Task: estimate the HSE06 on r2SCAN geometries result for an H atom (of a hydroxyl; nearest O at 0.972 and 1.93 Å; its O has Ga at 1.94 Å (which has 6 O), Ga at 2.07 Å (5 O), Zn at 2.50 Å (5 O)) at interstitial H (charge -1; as a hydroxyl; nearest metals Ga at 2.4 Å, Ga at 2.5 Å, Zn at 2.5 Å, Ga at 2.6 Å and In at 2.7 Å) in non-crystalline InGaZnO4 formed by cooling at 3 kelvin per picosecond (remark: such values missed their lab check, which had only other elements; a learned potential made the glass; metals trap two of the electrons, and in HSE06 such forms are almost never as stable as charge +1; includes a lasting rearrangement of the glass).
Answer: ²H quadrupole coupling constant C_Q 0.269 MHz and quadrupolar asymmetry 0.03

Q: What does LAK on r2SCAN geometries give for an H atom (neighbours Ga at 1.56 Å (which has 3 O), Zn at 1.93 Å (4 O); nearest O at 2.23 and 2.34 Å) at interstitial H (charge -1; as H on metal; nearest metals Ga at 1.6 Å, Zn at 1.9 Å, Zn at 2.3 Å, In at 3.0 Å and Zn at 3.2 Å) in amorphous In-Ga-Zn oxide (In:Ga:Zn = 1:1:2) (remark: such values missed their lab check, which had only other elements; a learned potential made the glass; usually not the lowest form at this charge; includes a lasting rearrangement of the glass)?
A: The ²H quadrupole coupling constant C_Q is 0.088 MHz and the quadrupolar asymmetry is 0.06.

Q: What does HSE06 on r2SCAN geometries give for an H atom (of a hydroxyl; nearest O at 0.983 and 1.89 Å; its O has Zn at 2.09 Å (which has 4 O), Zn at 2.10 Å (4 O), In at 2.21 Å (5 O)) at an O vacancy holding two H (charge +2; as one H on metal and a hydroxyl; the missing O was bonded to 3 In and 1 Ga; nearest metals Ga at 1.8 Å, In at 2.3 Å, In at 2.3 Å, In at 2.3 Å and In at 3.5 Å) in a-InGaZnO (In:Ga:Zn = 5:1:3) (remark: such values missed their lab check, which had only other elements; a learned potential made the glass)?
A: The ²H quadrupole coupling constant C_Q is 0.242 MHz and the quadrupolar asymmetry is 0.04.

Task: estimate the HSE06 on r2SCAN geometries result for an H atom (neighbours In at 1.92 Å (which has 5 O), In at 2.01 Å (5 O); nearest O at 2.63 and 2.76 Å) at an O vacancy holding two H (charge +2; as one H on metal and a hydroxyl; the missing O was bonded to 2 In and 2 Zn; nearest metals In at 2.2 Å, In at 2.6 Å, Zn at 2.7 Å, Zn at 3.0 Å and In at 3.8 Å) in a-InGaZnO (In:Ga:Zn = 2:1:2) (remark: such values missed their lab check, which had only other elements; a learned potential made the glass; the structure isn't a minimum in HSE06; the sign means little, as η is near 1).
Answer: ²H quadrupole coupling constant C_Q 0.031 MHz and quadrupolar asymmetry 0.97

Task: estimate the LAK on r2SCAN geometries result for an H atom (neighbours Zn at 1.71 Å (which has 3 O), Zn at 1.72 Å (3 O); nearest O at 2.76 and 2.77 Å) at interstitial H (charge -1; as H on metal; nearest metals Zn at 1.7 Å, Zn at 1.7 Å, Zn at 2.8 Å, Ga at 2.8 Å and Zn at 3.1 Å) in amorphous gallium zinc oxide with an atomic Ga:Zn ratio of 1:2 (remark: such values missed their lab check, which had only other elements; a learned potential made the glass; usually not the lowest form at this charge).
Answer: ²H quadrupole coupling constant C_Q 0.058 MHz and quadrupolar asymmetry 0.28

Q: What does LAK on r2SCAN geometries give for an H atom (neighbours In at 1.98 Å (which has 5 O), In at 2.01 Å (5 O); nearest O at 2.44 and 2.48 Å) at interstitial H (charge -1; as H on metal; nearest metals In at 2.0 Å, In at 2.0 Å, In at 2.5 Å, In at 3.0 Å and Zn at 3.1 Å) in a-InGaZnO (In:Ga:Zn = 10:1:1) (remark: such values missed their lab check, which had only other elements; a learned potential made the glass; usually not the lowest form at this charge; the sign means little, as η is near 1)?
A: The ²H quadrupole coupling constant C_Q is 0.030 MHz and the quadrupolar asymmetry is 0.91.

Q: What does LAK on r2SCAN geometries give for an H atom (of a hydroxyl; nearest O at 0.969 and 2.36 Å; its O has Zn at 1.99 Å (which has 4 O), Zn at 2.03 Å (5 O)) at interstitial H (charge -1; as a hydroxyl; nearest metals Zn at 2.4 Å, Zn at 2.4 Å, Ga at 3.1 Å, In at 3.4 Å and Ga at 3.4 Å) in a-InGaZnO (In:Ga:Zn = 1:1:4) (remark: such values missed their lab check, which had only other elements; a learned potential made the glass; metals trap two of the electrons, and in HSE06 such forms are almost never as stable as charge +1)?
A: The ²H quadrupole coupling constant C_Q is 0.294 MHz and the quadrupolar asymmetry is 0.07.

Q: What does LAK on r2SCAN geometries give for an H atom (of a hydroxyl; nearest O at 0.966 and 2.20 Å; its O has Ga at 1.89 Å (which has 4 O), Zn at 2.19 Å (5 O)) at interstitial H (charge -1; as a hydroxyl; nearest metals Ga at 2.4 Å, Zn at 2.7 Å, Ga at 2.9 Å, In at 3.1 Å and In at 3.2 Å) in a-InGaZnO (In:Ga:Zn = 1:3:2) (remark: such values missed their lab check, which had only other elements; a learned potential made the glass; metals trap two of the electrons, and in HSE06 such forms are almost never as stable as charge +1; includes a lasting rearrangement of the glass)?
A: The ²H quadrupole coupling constant C_Q is 0.302 MHz and the quadrupolar asymmetry is 0.04.